formula; symmetry; system; method; work function [eV]
(010) orthorhombic Cs₂PdAuO₄ surface; Amm2, No. 38; 13.0 Å film; HSE06 hybrid DFT; 4.3